Calculated properties

- Hf2Nb2C3 (R-3m), (10-17) surface, slab: large: RPBE RPBE Ead(CO) -1.981 eV
- CuAu (Imma), (1110) surface: RPBE RPBE Ead(CO) -0.45 eV, RPBE Ead(COOH) 0.12 eV, difference in adsorption energies ΔΔE_ads(CO − COOH) at the RPBE level -0.57 eV